Mo in an interstitial position in α-Al2O3 in No. 167 (charge +2, spin 1, about S6 symmetry, nucleus: Al with 6 O at 1.81 to 2.03 Å, 2.88 Å from the atom with the most spin, mean of 6 alike) was studied in r²SCAN on HSE06 geometries, where its quadrupole coupling eQVzz/h of ²⁷Al equals -2.35 MHz and its net spin on the atom (in its Voronoi cell) equals 0.004 electrons.